Computed values

[MACE-MPA-0 (machine-learned potential)] Rh4Co (#87): elastic stiffness constant C44 = 172.8 GPa, Poisson's ratio (Voigt–Reuss–Hill average) = 0.281, longitudinal wave velocity of the polycrystalline aggregate = 6.263 km/s, v_t (polycrystal) = 3.458 km/s, Debye temperature derived from elastic moduli = 479.5 K
[r²SCAN] MgTiRhGa (F-43m): elastic stiffness constant C44 = 102.6 GPa, Poisson's ratio (Voigt–Reuss–Hill average) = 0.330
[MACE-MPA-0 (machine-learned potential)] BaRuSb (#129): elastic stiffness constant C44 = 20.35 GPa, Poisson's ratio (Voigt–Reuss–Hill average) = 0.207, longitudinal wave velocity of the polycrystalline aggregate = 3.069 km/s, v_t (polycrystal) = 1.865 km/s, Debye temperature derived from elastic moduli = 200.8 K
[PET-OMAD-S (machine-learned potential)] Ge3C (R3m): elastic stiffness constant C44 = 49.80 GPa, Poisson's ratio (Voigt–Reuss–Hill average) = 0.273, empirical Vickers hardness estimate = 7.694 GPa, longitudinal wave velocity of the polycrystalline aggregate = 5.373 km/s, v_t (polycrystal) = 3.004 km/s, Debye temperature derived from elastic moduli = 387.9 K
[SevenNet-0 (machine-learned potential)] K2FCl (#166): elastic stiffness constant C44 = 13.24 GPa, Poisson's ratio (Voigt–Reuss–Hill average) = 0.280, longitudinal wave velocity of the polycrystalline aggregate = 3.993 km/s, v_t (polycrystal) = 2.209 km/s, Debye temperature derived from elastic moduli = 248.0 K
[SevenNet-0 (machine-learned potential)] Nb3VZn2C2 (P3m1): elastic stiffness constant C44 = 53.16 GPa, Poisson's ratio (Voigt–Reuss–Hill average) = 0.350, longitudinal wave velocity of the polycrystalline aggregate = 5.549 km/s, v_t (polycrystal) = 2.665 km/s, Debye temperature derived from elastic moduli = 368.4 K
[PET-OMat-S (machine-learned potential)] TaIr2Ni (#123): elastic stiffness constant C44 = 172.7 GPa, Poisson's ratio (Voigt–Reuss–Hill average) = 0.273, longitudinal wave velocity of the polycrystalline aggregate = 5.041 km/s, v_t (polycrystal) = 2.815 km/s, Debye temperature derived from elastic moduli = 384.2 K
[PET-OMAD-S (machine-learned potential)] TiSi2C3 (#156): elastic stiffness constant C44 = 43.75 GPa, Poisson's ratio (Voigt–Reuss–Hill average) = 0.302
[MACE-MPA-0+D3(BJ) (machine-learned potential)] AlAsSiSe (#156): elastic stiffness constant C44 = 10.10 GPa, Poisson's ratio (Voigt–Reuss–Hill average) = 0.252
[GGA-PBEsol] Cs2KRhCl6 (#225): elastic stiffness constant C44 = 6.10 GPa, Poisson's ratio (Voigt–Reuss–Hill average) = 0.294, longitudinal wave velocity of the polycrystalline aggregate = 3.163 km/s, v_t (polycrystal) = 1.707 km/s, Debye temperature derived from elastic moduli = 184.5 K
[rigid-ion Morse (force field)] ScZn3AlO6 (#160): elastic stiffness constant C44 = 53.93 GPa, Poisson's ratio (Voigt–Reuss–Hill average) = 0.355, longitudinal wave velocity of the polycrystalline aggregate = 7.202 km/s, v_t (polycrystal) = 3.417 km/s, Debye temperature derived from elastic moduli = 514.5 K
[EAM (force field)] PtPd2Au (#123): elastic stiffness constant C44 = 63.68 GPa, Poisson's ratio (Voigt–Reuss–Hill average) = 0.396, longitudinal wave velocity of the polycrystalline aggregate = 4.106 km/s, v_t (polycrystal) = 1.705 km/s, Debye temperature derived from elastic moduli = 231.8 K
[PET-MAD-S 1.6 (machine-learned potential)] BAl2P2Sb (P3m1): elastic stiffness constant C44 = 43.63 GPa, Poisson's ratio (Voigt–Reuss–Hill average) = 0.240, empirical Vickers hardness estimate = 7.931 GPa, longitudinal wave velocity of the polycrystalline aggregate = 6.661 km/s, v_t (polycrystal) = 3.894 km/s, Debye temperature derived from elastic moduli = 474.8 K
[HSE] MnRuPdAl (#216) (remark: not the ground state): elastic stiffness constant C44 = 103.4 GPa, maximum site-projected spin moment = 4.205 μB, Poisson's ratio (Voigt–Reuss–Hill average) = 0.277, longitudinal wave velocity of the polycrystalline aggregate = 5.849 km/s, v_t (polycrystal) = 3.248 km/s, Debye temperature derived from elastic moduli = 446.5 K
[PET-OMAD-S (machine-learned potential)] TaHfRu6 (#123): elastic stiffness constant C44 = 125.7 GPa, Poisson's ratio (Voigt–Reuss–Hill average) = 0.338, longitudinal wave velocity of the polycrystalline aggregate = 5.318 km/s, v_t (polycrystal) = 2.634 km/s, Debye temperature derived from elastic moduli = 360.4 K
[GGA-PBEsol] NiZrO3 (#148): elastic stiffness constant C44 = 67.91 GPa, frequency of the highest optical mode at Γ in the computed cell = 638.0 cm⁻¹, maximum site-projected spin moment = 1.559 μB, Poisson's ratio (Voigt–Reuss–Hill average) = 0.344, longitudinal wave velocity of the polycrystalline aggregate = 6.572 km/s, v_t (polycrystal) = 3.201 km/s
[PET-OMat-S (machine-learned potential)] Nb2Ge3 (I4/mmm): elastic stiffness constant C44 = 55.71 GPa, Poisson's ratio (Voigt–Reuss–Hill average) = 0.301, longitudinal wave velocity of the polycrystalline aggregate = 5.179 km/s, v_t (polycrystal) = 2.761 km/s, Debye temperature derived from elastic moduli = 358.4 K
[MACE-MPA-0 (machine-learned potential)] MgSnTe2 (R-3m): elastic stiffness constant C44 = 30.36 GPa, Poisson's ratio (Voigt–Reuss–Hill average) = 0.263, longitudinal wave velocity of the polycrystalline aggregate = 3.592 km/s, v_t (polycrystal) = 2.036 km/s, Debye temperature derived from elastic moduli = 217.1 K
[GGA-PBEsol] TiNbMn4 (#216): elastic stiffness constant C44 = 79.19 GPa, maximum site-projected spin moment = 0.557 μB, Poisson's ratio (Voigt–Reuss–Hill average) = 0.362, longitudinal wave velocity of the polycrystalline aggregate = 6.182 km/s, v_t (polycrystal) = 2.876 km/s, Debye temperature derived from elastic moduli = 415.4 K
[LDA] CaHgBr2 (#166): elastic stiffness constant C44 = -1.21 GPa
[SevenNet-0 (machine-learned potential)] WCrSi2C4 (P3m1): elastic stiffness constant C44 = 7.88 GPa, Poisson's ratio (Voigt–Reuss–Hill average) = 0.434, longitudinal wave velocity of the polycrystalline aggregate = 6.231 km/s, v_t (polycrystal) = 2.131 km/s, Debye temperature derived from elastic moduli = 324.6 K
[PET-OMat-S (machine-learned potential)] ordered AlP0.75As0.25 (#160): elastic stiffness constant C44 = 39.78 GPa, Poisson's ratio (Voigt–Reuss–Hill average) = 0.259, empirical Vickers hardness estimate = 6.805 GPa, longitudinal wave velocity of the polycrystalline aggregate = 7.213 km/s, v_t (polycrystal) = 4.116 km/s, Debye temperature derived from elastic moduli = 489.6 K
[HSE] Co2CuAl (#139) (remark: doubtful: the cell isn't fully relaxed): elastic stiffness constant C44 = 91.59 GPa, maximum site-projected spin moment = 2.094 μB
[PET-MAD-S 1.6 (machine-learned potential)] InZr2Ti (#123): elastic stiffness constant C44 = 57.38 GPa, Poisson's ratio (Voigt–Reuss–Hill average) = 0.330, longitudinal wave velocity of the polycrystalline aggregate = 4.424 km/s, v_t (polycrystal) = 2.227 km/s, Debye temperature derived from elastic moduli = 268.0 K
[SevenNet-0 (machine-learned potential)] ZrCuSn (P-6m2): elastic stiffness constant C44 = 37.55 GPa, frequency of the highest optical mode at Γ in the computed cell = 202.9 cm⁻¹, Poisson's ratio (Voigt–Reuss–Hill average) = 0.396, longitudinal wave velocity of the polycrystalline aggregate = 4.347 km/s, v_t (polycrystal) = 1.801 km/s, Debye temperature derived from elastic moduli = 225.6 K
[HSE] Fr2TlGaCl6 (Fm-3m): elastic stiffness constant C44 = 5.53 GPa, Poisson's ratio (Voigt–Reuss–Hill average) = 0.316, longitudinal wave velocity of the polycrystalline aggregate = 2.519 km/s, v_t (polycrystal) = 1.307 km/s, Debye temperature derived from elastic moduli = 135.9 K
[vdW-DF2] ordered In0.75Al0.25P0.75Sb0.25 (#160): elastic stiffness constant C44 = 22.11 GPa, Poisson's ratio (Voigt–Reuss–Hill average) = 0.272, empirical Vickers hardness estimate = 3.569 GPa, longitudinal wave velocity of the polycrystalline aggregate = 4.261 km/s, v_t (polycrystal) = 2.386 km/s, Debye temperature derived from elastic moduli = 256.5 K
[PET-OMAD-S (machine-learned potential)] delafossite AgAlO2 (R-3m): elastic stiffness constant C44 = 20.38 GPa, Poisson's ratio (Voigt–Reuss–Hill average) = 0.330
[PET-OMAD-S (machine-learned potential)] Pb7STe6 (#166): elastic stiffness constant C44 = 41.23 GPa, Poisson's ratio (Voigt–Reuss–Hill average) = 0.294, longitudinal wave velocity of the polycrystalline aggregate = 2.918 km/s, v_t (polycrystal) = 1.577 km/s, Debye temperature derived from elastic moduli = 164.7 K
[SevenNet-l3i5 (machine-learned potential)] NiZnAs (#129): elastic stiffness constant C44 = 22.66 GPa, Poisson's ratio (Voigt–Reuss–Hill average) = 0.413, longitudinal wave velocity of the polycrystalline aggregate = 4.007 km/s, v_t (polycrystal) = 1.546 km/s, Debye temperature derived from elastic moduli = 212.8 K
[PET-OMAD-S (machine-learned potential)] Li2TlAlSe4 (#82): elastic stiffness constant C44 = 20.51 GPa, Poisson's ratio (Voigt–Reuss–Hill average) = 0.319, longitudinal wave velocity of the polycrystalline aggregate = 3.326 km/s, v_t (polycrystal) = 1.713 km/s, Debye temperature derived from elastic moduli = 195.9 K
[PET-OMat-S (machine-learned potential)] Cd4Zn3S7 (#160): elastic stiffness constant C44 = 19.38 GPa, Poisson's ratio (Voigt–Reuss–Hill average) = 0.329, longitudinal wave velocity of the polycrystalline aggregate = 4.470 km/s, v_t (polycrystal) = 2.258 km/s, Debye temperature derived from elastic moduli = 263.0 K